Simulation summary

1. amorphous InGaZnO_x (In/Ga/Zn molar ratio 3/1/1), In atom (neighbours O at 2.12, 2.13, 2.14, 2.17, 2.28 and 2.32 Å; nearest metal In at 3.05 Å; 2.68 Å from the defect) at interstitial H (charge +1; as a hydroxyl; nearest metals In at 2.6 Å, Zn at 2.7 Å, In at 2.7 Å, Ga at 2.7 Å and In at 2.8 Å): LAK ΔSCF on r2SCAN geometries (remark: not checked against measurements; a learned potential made the glass; without the cell's charged background, about 0.2 eV higher per unit of positive charge) In 3d core-level binding energy shift relative to the In average in the defect-free film 0.28 eV
2. amorphous InGaZnO_x (In/Ga/Zn molar ratio 3/1/2), In atom (with a share of the trapped electrons; neighbours O at 2.07, 2.13, 2.27 and 2.34 Å; nearest metal In at 2.97 Å; 1.72 Å from the defect) at an O vacancy (charge 0; the missing O was bonded to 4 In; nearest metals In at 1.7 Å, In at 2.1 Å, In at 2.2 Å, In at 2.4 Å and Ga at 3.4 Å): LAK ΔSCF on r2SCAN geometries (remark: not checked against measurements; a learned potential made the glass; includes a lasting rearrangement of the glass) In 3d core-level binding energy shift relative to the In average in the defect-free film -0.67 eV
3. amorphous InGaZnO4 of low density (4.75 g/cm³), In atom (with a share of the trapped electrons; neighbours O at 2.01, 2.18 and 2.21 Å; nearest metal In at 2.77 Å; 2.19 Å from the defect) at an O vacancy (charge 0; the missing O was bonded to 2 In and 1 Zn; nearest metals In at 2.1 Å, In at 2.2 Å, Zn at 2.5 Å, Zn at 2.8 Å and Zn at 3.6 Å): LAK ΔSCF on r2SCAN geometries (remark: not checked against measurements; a learned potential made the glass) In 3d core-level binding energy shift relative to the In average in the defect-free film 0.07 eV
4. amorphous InGaZnO_x (In/Ga/Zn molar ratio 5/1/6), In atom (neighbours O at 2.04, 2.06, 2.06 and 2.06 Å; nearest metal Zn at 3.08 Å; 2.31 Å from the defect) at an O vacancy (charge +2; the missing O was bonded to 2 In and 2 Zn; nearest metals In at 2.2 Å, Zn at 2.2 Å, Zn at 2.2 Å, In at 2.3 Å and Zn at 3.6 Å): r2SCAN ΔSCF (remark: not checked against measurements; a learned potential made the glass; includes a lasting rearrangement of the glass; without the cell's charged background, about 0.2 eV higher per unit of positive charge) In 3d core-level binding energy shift relative to the In average in the defect-free film 0.02 eV
5. amorphous In2O3, In atom (neighbours O at 2.05, 2.15, 2.15, 2.16 and 2.33 Å; nearest metal In at 3.16 Å; 2.83 Å from the defect) at an O vacancy (charge +2; the missing O was bonded to 3 In; nearest metals In at 2.5 Å, In at 2.7 Å, In at 2.8 Å, In at 2.9 Å and In at 3.6 Å): LAK ΔSCF on r2SCAN geometries (remark: not checked against measurements; a learned potential made the glass; without the cell's charged background, about 0.2 eV higher per unit of positive charge) In 3d core-level binding energy shift relative to the In average in the defect-free film 0.42 eV
6. amorphous oxide of In and Zn in the atomic ratio 1:3, In atom (neighbours O at 2.13, 2.16, 2.22, 2.24, 2.29 and 2.32 Å; nearest metal Zn at 3.01 Å), no defects, quench #3: r2SCAN ΔSCF (remark: not checked against measurements; a learned potential made the glass) In 3d core-level binding energy shift relative to the In average in the defect-free film 0.06 eV
7. amorphous InGaZnO_x (In/Ga/Zn molar ratio 3/2/1), In atom (with a share of the trapped electrons; neighbours O at 2.10, 2.27, 2.30, 2.39 and 2.47 Å; nearest metal In at 2.89 Å; 2.82 Å from the defect) at interstitial H (charge -1; as a hydroxyl; nearest metals Ga at 2.3 Å, Zn at 2.5 Å, Ga at 2.6 Å, In at 2.8 Å and In at 2.8 Å): HSE06 ΔSCF on r2SCAN geometries (remark: not checked against measurements; a learned potential made the glass; metals trap two of the electrons, and in HSE06 such forms are almost never as stable as charge +1; includes a lasting rearrangement of the glass; without the cell's charged background, about 0.2 eV higher per unit of positive charge) In 3d core-level binding energy shift relative to the In average in the defect-free film -0.21 eV
8. amorphous oxide of In and Zn in the atomic ratio 1:2, In atom (with a share of the trapped electrons; neighbours O at 2.22, 2.22, 2.35 and 2.43 Å; nearest metal Zn at 2.69 Å; 1.93 Å from the defect) at an O vacancy holding one H (charge -1; as H on metal; the missing O was bonded to 1 In and 3 Zn; nearest metals In at 1.9 Å, Zn at 1.9 Å, Zn at 2.3 Å, Zn at 2.4 Å and Zn at 3.6 Å): r2SCAN ΔSCF (remark: not checked against measurements; a learned potential made the glass; it may ionize in a larger cell; metals trap two of the electrons, and in HSE06 such forms are almost never as stable as charge +1; without the cell's charged background, about 0.2 eV higher per unit of positive charge) In 3d core-level binding energy shift relative to the In average in the defect-free film -0.58 eV
9. amorphous InGaZnO_x (In/Ga/Zn molar ratio 2/1/1), In atom (neighbours O at 1.97, 2.04, 2.07 and 2.23 Å; nearest metal In at 3.16 Å; 2.47 Å from the defect) at an O vacancy (charge +2; the missing O was bonded to 2 In and 1 Zn; nearest metals In at 2.5 Å, In at 2.5 Å, Zn at 2.6 Å, Ga at 2.7 Å and Ga at 3.4 Å): HSE06 ΔSCF on r2SCAN geometries (remark: not checked against measurements; a learned potential made the glass; without the cell's charged background, about 0.2 eV higher per unit of positive charge) In 3d core-level binding energy shift relative to the In average in the defect-free film 0.55 eV
10. amorphous oxide of In and Zn in the atomic ratio 2:1, In atom (neighbours O at 2.10, 2.12, 2.12 and 2.18 Å; H at 1.75 Å; nearest metal In at 3.22 Å; 1.75 Å from the defect) at interstitial H (charge -1; as H on metal; nearest metals In at 1.8 Å, In at 1.9 Å, Zn at 2.9 Å, In at 3.0 Å and Zn at 3.4 Å): LAK ΔSCF on r2SCAN geometries (remark: not checked against measurements; a learned potential made the glass; usually not the lowest form at this charge; without the cell's charged background, about 0.2 eV higher per unit of positive charge) In 3d core-level binding energy shift relative to the In average in the defect-free film -0.19 eV
11. a-SiO₂ on a-InGaZnO₄ (model 2), In atom (bonded to 5 O at 2.12 to 2.19 Å and 1 F at 2.36 Å; bonded to the added F; 1.8 Å into the amorphous InGaZnO4 from the interface) at an O vacancy with added 2 F (charge 0; 1.5 Å into the amorphous InGaZnO4 from the interface) in a stack: r2SCAN ΔSCF on HSE06 geometries (remark: atoms' shifts narrowly missed their lab check; one small model of the interface; includes a wider rearrangement of the stack) ΔBE (In 3d, same atom, with defect minus without) 0.64 eV
12. amorphous InGaZnO_x (In/Ga/Zn molar ratio 4/1/1), In atom (neighbours O at 2.13, 2.14, 2.17, 2.27 and 2.34 Å; H at 1.85 Å; nearest metal In at 3.15 Å; 1.84 Å from the defect) at interstitial H (charge -1; as H on metal; nearest metals In at 1.8 Å, In at 1.9 Å, Zn at 3.1 Å, In at 3.3 Å and Ga at 3.3 Å): HSE06 ΔSCF on r2SCAN geometries (remark: not checked against measurements; a learned potential made the glass; usually not the lowest form at this charge; without the cell's charged background, about 0.2 eV higher per unit of positive charge) In 3d core-level binding energy shift relative to the In average in the defect-free film -0.04 eV